First-principles data

cubic RuCaGe₃ (Pm3̄n, cubic) | r2SCAN | average volume per atom 18.3 Å³ per atom